(010) BeHgTe3Zn surface (Cm), 4.3 Å film by HSE06@PBE → ionization energy 5.8 eV